DFT results

We ran PBE on the (11-20) surface of NbMo2CN2 (P3m1) (8.8 Å film) and found that its surface energy is 2.52 J/m2.
We ran PBE on a (001) slab of B1 CsCl (3.5 Å thin film) (remark: doubtful: it includes the strain energy of another functional's geometry) and found that its surface energy is 0.09 J/m2.